Simulation summary

Crystal, Symmetry, Case, Functional, "Distance from the Sn atom to its nearest neighbour, Zn (charge 0) [Å]", Displacement of the Sn atom from the lattice site (charge 0) [Å], "Distance from the Sn atom to its nearest neighbour, Zn (charge -1) [Å]", Displacement of the Sn atom from the lattice site (charge -1) [Å], "Distance from the Sn atom to its nearest neighbour, Zn (charge -2) [Å]", Displacement of the Sn atom from the lattice site (charge -2) [Å]
Zn4SeS3, P-43m, "Sn on S's site, an ordered alloy", HSE06, 2.59, 0.01, 2.50, 0.03, 2.45, 0.02